Compound; Symmetry; System; Functional; Remark; Result
amorphous InGaZnO4; -; O atom (neighbours Ga at 1.86 Å (which has 4 O), Ga at 1.87 Å (4 O), Ga at 2.05 Å (5 O), Zn at 2.17 Å (4 O)), defect-free, quenched sample 7; r²SCAN ΔSCF; "not checked against measurements; a learned potential made the glass"; O 1s core-level shift (CLS) from the mean O binding energy in the pristine film 0.73 eV
BHI(ads) → BH(ads) + I(ads) on the Mo(321) surface; -; -; harmonic transition-state theory on optB88-vdW//rev-vdW-DF2; the same calculation in rev-vdW-DF2 missed its lab check on barriers; "log10(kf/s⁻¹) at 200 °C 12.5; log10(kf/s⁻¹) at 300 °C 12.5; log10(kf/s⁻¹) at 400 °C 12.5; log10 of the reverse reaction rate per site in s⁻¹ at unit coverages and 300 °C -1.4"
SiC; F-43m; recoiling C atom, bonded to 4 Si, 184-atom cell at 0 K, kicked along [0.75 0.4 1], 54° from pointing at a bonded neighbour, on a line that passes 1.0 Å from the C atom 2.9 Å ahead, one trajectory after a recoil of 27.1 eV; RPBE on r²SCAN geometries; not checked against measurements; trajectory's peak potential energy above that of the defect-free crystal 21.52 eV
amorphous HfO₂ with 6.7×10¹⁴ F atoms/cm²; -; ligand transfer F* + AlH(CH3)2 → H* + AlF(CH3)2, which hands H to a top Hf atom (originally bonded to 5 F and 1 O), 1.19 nm² cell; rev-vdW-DF2//r²SCAN+rVV10; "r2SCAN+rVV10 missed its lab check on barriers; a higher saddle may lie on the way; a lower path may exist; one patch of a glass that a learned potential made; the barrier may be largely the molecule's release from another site; the surface is metastable, as it has a lower form"; "Ea from the adsorbed state 1.29 eV; transition state energy with respect to the separated reactants -0.43 eV; reverse activation energy from the adsorbed products 0.72 eV; effective activation energy Ea,eff (largest uphill climb from any state to a later one, desorption included) 1.96 eV"
Al₀.₇₅Sc₀.₂₅N (wurtzite), Si content 12.5% of cation sites, compensating cation vacancies 4.17% of cation sites; -; stress-free, one quasi-random Al28Sc12Si6N48 cell, single domain; r2SCAN; the same calculation in r2SCAN+rVV10 missed its lab check; "d33 12.9 pm/V; d31 -4.4 pm/V; d15 -2.0 pm/V; effective thin-film piezoelectric constant d33,f, clamped in plane, along c 8.94 pm/V"
dissociation of adsorbed AlI₃ into AlI₂* and I* on Al-terminated θ-CuAl₂(001); -; -; harmonic transition-state theory on RPBE//rev-vdW-DF2; "an earlier saddle may be higher; no saddle was found on the path"; "log10(kf/s⁻¹) at 200 °C 10.9; log10(kf/s⁻¹) at 300 °C 11.5; log10(kf/s⁻¹) at 400 °C 11.9; log10 of the reverse reaction rate per site in s⁻¹ at unit coverages and 300 °C 11.3; log10 of the probability of reaction per surface impingement from the gas at 300 °C 0.0"
gas-phase ion-pair formation e⁻ + StBu → (CH3)2CS⁺ + CH3⁻ + e⁻; -; parent molecule: tert-butanethiyl radical; CCSD(T)//ωB97X-D3(BJ); not checked against measurements; thermochemical threshold at 0 K 9.88 eV
H-terminated Si(100)-(2×1) (one H per dimer atom); -; band of the symmetric C-H stretch of CH3 bonded to O (2 modes per cell) at the reacting site after the step Si-H* + Si(nPr)(OMe)3 → Si-Si(nPr)(OMe)2* + MeOH, 1.2 nm² cell; PBEsol; "not checked against measurements; the product may have lower forms; rough, from few k-points"; IR band intensity per simulation cell (sum over both field directions parallel to the surface) 130 km/mol
amorphous Ga-Zn oxide (Ga:Zn = 5:1); -; "O atom (neighbours Ga at 1.86 Å (which has 4 O), Ga at 1.98 Å (5 O), Ga at 2.04 Å (5 O), Ga at 2.28 Å (4 O); 4.73 Å from the defect) at an O vacancy (charge +1; the missing O was bonded to 2 Ga and 1 Zn; nearest metals Ga at 1.7 Å, Ga at 2.5 Å, Zn at 2.8 Å, Ga at 3.4 Å and Ga at 3.6 Å)"; LAK on r²SCAN geometries; "not checked against measurements; a learned potential made the glass; it may ionize in a larger cell; this form is never the stable one in HSE06"; "Fermi contact coupling A_iso of ¹⁷O -89.0 MHz; ¹⁷O hyperfine principal value (smallest in magnitude) -81.0 MHz; ¹⁷O hyperfine principal value (intermediate in magnitude) -81.0 MHz; largest-magnitude ¹⁷O A-tensor principal component -107 MHz"
non-crystalline Ga₂O₃; -; "Ga atom (neighbours O at 1.80, 1.83, 1.85 and 1.86 Å; nearest metal Ga at 2.99 Å; 3.25 Å from the defect) at an O vacancy (charge +1; the missing O was bonded to 3 Ga; nearest metals Ga at 1.9 Å, Ga at 2.2 Å, Ga at 2.3 Å, Ga at 3.3 Å and Ga at 3.4 Å)"; r2SCAN; "not checked against measurements; a learned potential made the glass; this method's Ga and In couplings were 30 to 70% too small in two measured radicals; the isotropic part lacks core polarization; this form is never the stable one in HSE06"; "isotropic component of the ⁶⁹Ga hyperfine coupling tensor -15.5 MHz; ⁶⁹Ga hyperfine tensor principal component with the smallest absolute value -14.2 MHz; ⁶⁹Ga hyperfine tensor eigenvalue of second-largest magnitude -16.1 MHz; largest-magnitude ⁶⁹Ga A-tensor principal component -16.3 MHz"
gaseous FeI2(CO)4⁻; -; doublet, anion of: tetracarbonyldiiodoiron; ωB97X-D3(BJ); -; "Fe Hirshfeld charge -0.09 e; least positive iodine partial atomic charge (Hirshfeld) -0.52 e; max. Hirshfeld charge on one I atom -0.47 e; Hirshfeld charge on each CO ligand 0.02 e; Hirshfeld spin population on the Fe atom 0.96; lowest Hirshfeld spin population on a single I atom 0.07"
interstitial H near the interface of Si3N4 on Si(001); -; 0.5 Å into the Si from interface 1, bonded to 1 N at charge +1, bonded to 2 Si at charge -1; HSE06; "one site in one model; one charge is only metastable; the H stays a proton, with its electrons on the stack's own atoms; this method missed its lab check; includes rebonding"; "ε_vert(0→+1) − EV(Si) 0.22 eV; reorganization energy in the final charge state, q = 0 → +1 1.45 eV; mass-weighted displacement ΔQ between charge states +1 and 0 9.5 amu^½ Å"
the reaction CCHCHCCHCHCH2CO* → CCHCHCCHCHCHCO* + H* on Rh(211); -; -; RPBE//rev-vdW-DF2; not checked against measurements; reaction energy with each species adsorbed separately -0.03 eV
clean (111) surface of copper; -; reaction AlCl3 → AlCl2* + Cl*, 0.88 nm² cell, gas at 10 Pa; transition-state theory on r²SCAN+rVV10; this method missed its lab check on sticking probabilities; "Arrhenius parameter Ea for the rate constant from the adsorbed state at 250 °C 0.18 eV; log₁₀ of the Arrhenius prefactor for the surface reaction starting from the adsorbed state, in s⁻¹, at 250 °C 12.5; log k (base 10, k in s⁻¹) for the surface reaction from the adsorbed state at 250 °C 10.8; log10 of the reverse rate constant in s⁻¹ at 250 °C 11.2; log10 of the one-way (forward) rate per site in s⁻¹ at 250 °C, with no reverse reaction 4.3"
Sb on W's site in free-standing monolayer 2H-WSe2; -; -; HSE06; -; "most positive stable charge state 1 e; lowest accessible stable charge state q -1 e"
gas-phase reaction AlH2(OMe) → AlH + MeOH; -; -; PBE0-D3(BJ); not checked against measurements; "ΔH_298K for the reaction 249.6 kJ mol⁻¹; reaction entropy at 298 K and 1 bar 131 J/(mol K)"
the Σ29 (730)[001] symmetric tilt grain boundary in fcc Ir; -; -; RPBE; the same calculation in r2SCAN missed its lab check; grain boundary energy per unit area 1.698 J/m2
the gas-phase dissociative electron attachment e⁻ + AsOF3 → AsF3 + O⁻; -; -; PBE0-D3(BJ)//ωB97X-D3(BJ); not checked against measurements; thermochemical threshold at 0 K 1.30 eV
hydroxylated (1̄11) surface of monoclinic ZrO₂ with 4.5 bridging OH groups per nm²; -; "surface Zr atom (bonded to 6 O, and to O of the adsorbate; 1.6 Å below the adsorbate-free surface's top heavy atom) beside the adsorbed product of the step OH* + MeSO3H → O3SMe* + H2O, coverage 0.75 per nm²"; PBEsol ΔSCF on r²SCAN+rVV10 geometries; "its lab check passed, but had no case like this; its calibration, in a metal, may not carry over; the product may have lower forms; less sure for a transition metal in a compound"; Zr 3d5/2 binding energy (referenced to the vacuum level of the adsorbate-free surface, calibrated to one measured line) 185.55 eV
asymmetric 54.0° grain boundary (-2 -11 8)/(-4 -1 2) (Σ63) in CsCl-type NiAl; -; -; r²SCAN + Landauer transport; "this method missed its lab check on pure metals' clean boundaries; may depend on the cell's size; may not be converged"; "areal resistance 0.653 fΩ m²; mean electron reflection probability for incidence from the (2̄ 1̄1 8) grain 40.4 %; mean electron reflection probability for incidence from the (4̄ 1̄ 2) grain 39.8 %; specific Landauer conductance (per unit area) 0.6142 ×10¹⁵ S/m²"
polar o-ZrO₂ with 3.12% of the cations replaced by C; -; stress-free, one quasi-random Zr31CO64 cell, uniform polarization reversal through the tetragonal structure; PBEsol; not checked against measurements; "activation barrier for ferroelectric switching 80.3 meV per formula unit; energy of the switched state relative to the initial state, with the dopant sites unchanged 0.0 meV per formula unit; ferroelectric polarization Ps along c, half of the total reversal 2P_s 51.8 μC cm⁻²"
thermal ALD process for NiSi with Ni(CO)₄ as the first precursor and SiH₄ as the second reactant on Ni- and Si-co-terminated NiSi(111); -; doses: 10 Pa for 2 s then 100 Pa for 10 s, with 5 s purges; a mean-field microkinetic model on optB88-vdW//rev-vdW-DF2 (worse than guessing on published processes); "this model missed its lab check; growth from the precursor alone may be false; the model has no sink for the precursor's carbon, so any that stays limits growth; self-limited growth, with solid SiC favoured"; "net Ni deposition per ALD cycle at 200 °C 5.8 atoms/nm²; net Si deposition per ALD cycle at 200 °C 6.6 atoms/nm²"
parallel-plate capacitor of wurtzite-type Al₀.₆₇Sc₀.₃₃N(0001) with both Pt(111) plates grounded; -; 8 cation planes thick, ordered alloy with zigzag chains of the rarer cation, fcc Pt strained to fit the film, abrupt single-domain model, with 1/3 N removed and 1/3 O added for each outermost cation at its top interface, at the bottom electrode; RPBE on r²SCAN+rVV10 geometries; "the same calculation in r2SCAN+rVV10 missed its lab check; includes any change in the interface's bonding"; ΔφBn on switching P from pointing toward the electrode to pointing away from it -0.38 eV
β-Si₃N₄(0001) covered with NH₂ (6.0 nm⁻²) and NH (6.0 nm⁻²); -; band of the symmetric N-H stretch of weakly hydrogen-bonded NH2 bonded to Si (2 modes per cell) at the reacting site before the step N-H* + SiH3(NiPr2) → N-SiH3* + HNiPr2, 1.5 nm² cell; rev-vdW-DF2; -; average length of the stretching bonds 1.021 Å
wurtzite CdSe; P63mc; interstitial Ni; r²SCAN+rVV10; -; "shortest Ni–Se bond length, q = +2 2.40 Å; shortest Ni–Se bond length, q = +1 2.32 Å"
the gas-phase dissociative electron attachment e⁻ + MoO2Cl(OtBu) → MoO2Cl⁻ + OtBu; -; -; ωB97M-V//ωB97X-D3(BJ); "not checked against measurements; a ground state's spin is unsure"; thermochemical threshold at 0 K 1.69 eV
t-phase HfO₂ (P42/nmc) with 3.12% Ca (cation-site basis) and 1.56% compensating O vacancies (O-site basis); -; clamped to the polar phase's (111) plane at 0% biaxial strain, in its own lowest orientation, one quasi-random Hf31CaO63 cell; PBEsol; "not checked against measurements; the tetragonal cell is distorted, and is tetragonal only on average"; "shortest edge length of the pseudo-cubic unit cell 5.063 Å; intermediate pseudo-cubic cell parameter 5.079 Å; pseudocubic long-axis length 5.159 Å"
amorphous In-Ga-O with In:Ga = 1:1; -; "O atom (neighbours Ga at 1.87 Å (which has 4 O), Ga at 1.88 Å (4 O), Ga at 1.91 Å (3 O); 3.16 Å from the defect) at an O vacancy (charge 0; the missing O was bonded to 2 In and 1 Ga; nearest metals Ga at 1.5 Å, In at 1.7 Å, In at 2.7 Å, Ga at 3.1 Å and Ga at 3.2 Å), 1 eV broadening, energy scale calibrated to ZnO's measured peak"; r²SCAN with half a core hole; "such values missed their lab check; a learned potential made the glass"; "oxygen K-edge XAS onset (0.25 Mb cross-section threshold) 532.93 eV; O K-edge XAS intensity-weighted average energy (IWAE, 528–548 eV) 539.32 eV; O K-edge XANES peak energy (peak 1 of 3) 536.4 eV; E_peak (O K-edge XAS, 2nd of 3 peaks) 540.1 eV; energy of the 3rd of 3 absorption maxima at the oxygen K edge 544.1 eV"
Si dangling-bond defect of the Si_2O≡Si type near the interface of HfO₂ on Si(001); -; 0.6 Å into the Si from interface 2, the lower (001) face of Si against HfO2, total charge +1, reaction: Si-H + H in a bond of the channel → bare Si + H2; HSE06; "one path at one site in one model; this method missed its lab check"; "reactant-state energy measured from the separated neutral dangling bond, H₂ in vacuum and a hole at the valence band maximum of silicon -0.66 eV; energy of the transition state with respect to a lone neutral dangling bond, a free H₂ molecule and a hole at the Si VBM 0.42 eV; final-state energy relative to the isolated neutral dangling bond, gas-phase H₂ and a hole at the Si VBM -0.32 eV"
amorphous SiO2 with 4.1 OH per nm²; -; "reaction O-H* + HfCl4 → O-HfCl3* + HCl at a full inhibitor layer of butylphosphonic acid (bound by BuPO3H2 + OH* → PC4H10O3* + H2O; 3.4 per nm²), 1.45 nm² cell"; rev-vdW-DF2//r²SCAN+rVV10; "not checked against measurements; an unconfirmed saddle; one patch of a glass that a learned potential made; the slab has a lower form"; "ETS relative to the separated reactants 0.79 eV; activation barrier relative to the adsorbed state 2.41 eV; transition-state energy difference between the inhibited and uninhibited surfaces (inhibited − uninhibited, each at its best site) 1.25 eV"
zinc-blende InP; F4̄3m; Ba-on-In substitution; HSE06; not checked against measurements; "highest stable charge state 1 e; lower end of the stable charge-state range -1 e"
an isolated pair of neutral Re and Pt atoms; -; lowest electronic state found, the interaction energy over the bare nuclei's repulsion; scalar-relativistic r²SCAN; "not checked against measurements; lacks spin-orbit coupling, which matters here"; "ratio of the interatomic potential to the unscreened nuclear Coulomb repulsion at 1.8 Å 3.74e-05; ratio of the interatomic potential to the unscreened nuclear Coulomb repulsion at 2 Å -6.47e-05; ratio of the interatomic potential to the unscreened nuclear Coulomb repulsion at 2.2 Å -0.000103"